When the aqueous conversion of [Pb(CH2N5)(H2O)4]⁺ (roughly square pyramidal, singlet, ligand bound by 1 ring N) to [Pb(CH3N5)(OH)(H2O)]⁺ (trigonal pyramidal, singlet, ligand bound by 1 ring N, protonated at ring N) (balanced by liquid water; ligand, in any protonation state: 5-aminotetrazolate) is calculated with r²SCAN-D4/SMD//B3LYP-D4 with no outer waters (remark: not checked against measurements), the standard Gibbs free energy change at 25 °C is 6.8 kJ/mol.

We ran PBE0-D3(BJ)/SMD//B3LYP-D4 with no outer waters on the aqueous conversion of [HfCl(OH)2(H2O)4]⁺ (pentagonal bipyramidal, singlet) to [HfCl(OH)2(H2O)5]⁺ (dodecahedral, singlet) (balanced by liquid water) (remark: not checked against measurements) and found that its standard Gibbs free energy change at 25 °C is 21.7 kJ/mol.

We ran LC-ωPBE-D3(BJ)/SMD//B3LYP-D4 with no outer waters on the aqueous conversion of [ZrF3(OH)(H2O)4] (dodecahedral, singlet) to [ZrF3(OH)(H2O)3] (capped octahedral, singlet) (balanced by liquid water) (remark: not checked against measurements) and found that its standard Gibbs free energy change at 25 °C is -4.1 kJ/mol.

When the aqueous conversion of [RuF(H2O)5]³⁺ (octahedral, triplet) to [RuF(H2O)5]³⁺ (octahedral, singlet) is calculated with r²SCAN-D4/SMD//B3LYP-D4 with no outer waters (remark: not checked against measurements), the standard Gibbs free energy change at 25 °C is 80.8 kJ/mol.

When the aqueous conversion of [Y(C2O4)(H2O)7]⁺ (tricapped trigonal prismatic, singlet, ligand bound by 2 carboxyl O) to [Y(C2O4)(H2O)5]⁺ (capped trigonal prismatic, singlet, ligand bound by 2 carboxyl O) (balanced by liquid water; ligand, in any protonation state: oxalate) is calculated with ωB97M-V/SMD//B3LYP-D4 with no outer waters (remark: not checked against measurements), the standard Gibbs free energy change at 25 °C is -11.6 kJ/mol.

We ran ωB97M-V/SMD//B3LYP-D4 with 12 explicit outer waters and a learned potential's vibrations on the aqueous conversion of [MoO(OH)5]²⁻ (octahedral, doublet) to [MoO2(OH)3]²⁻ (trigonal bipyramidal, doublet) (balanced by liquid water) (remark: not checked against measurements; unsure by about 10 kJ/mol) and found that its standard Gibbs free energy change at 25 °C is 6.0 kJ/mol.

We ran ωB97M-V/SMD//B3LYP-D4 with no outer waters on the aqueous conversion of [MgCl(OH)(H2O)4] (octahedral, singlet) to [MgCl(OH)(H2O)2] (tetrahedral, singlet) (balanced with H2O(l)) (remark: not checked against measurements) and found that its standard Gibbs free energy change at 25 °C is 4.9 kJ/mol.

When the aqueous conversion of [Fe(C2H4NO2)(OH)(H2O)3]⁺ (octahedral, sextet, ligand bound by 1 amine N and 1 carboxyl O) to [Fe(C2H4NO2)(OH)(H2O)2]⁺ (square pyramidal, sextet, ligand bound by 1 amine N and 1 carboxyl O) (balanced by liquid water; ligand, in any protonation state: glycinate) is calculated with PBE0-D3(BJ)/SMD//B3LYP-D4 with no outer waters (remark: not checked against measurements), the standard Gibbs free energy change at 25 °C is 11.5 kJ/mol.

When the aqueous conversion of [Cu(NO2)(H2O)5]⁺ (octahedral, doublet, ligand bound by 1 N) to [Cu(NO2)(H2O)3]⁺ (square planar, doublet, ligand bound by 1 N) (balanced by liquid water; ligand, in any protonation state: nitrite) is calculated with r²SCAN-D4/SMD//B3LYP-D4 with no outer waters (remark: not checked against measurements), the standard Gibbs free energy change at 25 °C is 15.0 kJ/mol.

We ran ωB97M-V/SMD//B3LYP-D4 with no outer waters on the aqueous conversion of [Zn(C4H5NO4)(H2O)3] (octahedral, singlet, ligand bound by 1 amine N and 2 carboxyl O) to [Zn(C4H5NO4)(H2O)2] (trigonal bipyramidal, singlet, ligand bound by 1 amine N and 2 carboxyl O) (balanced by liquid water; ligand, in any protonation state: iminodiacetate) (remark: not checked against measurements) and found that its standard Gibbs free energy change at 25 °C is -0.8 kJ/mol.

We ran ωB97M-V/SMD//B3LYP-D4 with no outer waters on the aqueous conversion of [Sb(C6H4O2)(OH)(H2O)] (seesaw, singlet, ligand bound by 2 phenolic O) to [Sb(C6H4O2)(OH)(H2O)2] (square pyramidal, singlet, ligand bound by 2 phenolic O) (balanced by liquid water; ligand, in any protonation state: catecholate) (remark: not checked against measurements) and found that its standard Gibbs free energy change at 25 °C is 9.1 kJ/mol.

When the aqueous conversion of [Ce(HO2)(H2O)7]³⁺ (distorted capped square antiprismatic, singlet, ligand bound by 1 O and 1 OH, protonated at coordinated O) to [Ce(HO2)(H2O)8]³⁺ (bicapped square antiprismatic, singlet, ligand bound by 1 O and 1 OH, protonated at coordinated O) (balanced by liquid water; ligand, in any protonation state: peroxide) is calculated with r²SCAN-D4/SMD//B3LYP-D4 with no outer waters (remark: not checked against measurements), the standard Gibbs free energy change at 25 °C is 13.9 kJ/mol.

We ran r²SCAN-D4/SMD//B3LYP-D4 with no outer waters on the aqueous conversion of [WO3(OH)]⁻ (tetrahedral, singlet) to [WO2(OH)3(H2O)]⁻ (octahedral, singlet) (balanced with H2O(l)) (remark: not checked against measurements) and found that its standard Gibbs free energy change at 25 °C is 26.9 kJ/mol.

When the aqueous conversion of [Hf(CHO2)(OH)3(H2O)2] (distorted octahedral, singlet, ligand bound by 1 carboxyl O) to [Hf(CHO2)(OH)3(H2O)] (octahedral, singlet, ligand bound by 2 carboxyl O) (balanced by liquid water; ligand, in any protonation state: formate) is calculated with r²SCAN-D4/SMD//B3LYP-D4 with no outer waters (remark: not checked against measurements), the standard Gibbs free energy change at 25 °C is 15.0 kJ/mol.

When the aqueous conversion of [Fe(C3H7NO2)(OH)(H2O)4]²⁺ (octahedral, sextet, ligand bound by 1 carboxyl O, protonated at amine N) to [Fe(C3H6NO2)(H2O)4]²⁺ (octahedral, sextet, ligand bound by 1 amine N and 1 carboxyl O) (balanced by liquid water; ligand, in any protonation state: L-alaninate) is calculated with LC-ωPBE-D3(BJ)/SMD//B3LYP-D4 with no outer waters (remark: not checked against measurements), the standard Gibbs free energy change at 25 °C is 4.2 kJ/mol.

When the aqueous conversion of [SnF3(H2O)3]⁺ (octahedral, singlet) to [SnF3(H2O)4]⁺ (pentagonal bipyramidal, singlet) (balanced by liquid water) is calculated with r²SCAN-D4/SMD//B3LYP-D4 with no outer waters (remark: not checked against measurements), the standard Gibbs free energy change at 25 °C is 19.1 kJ/mol.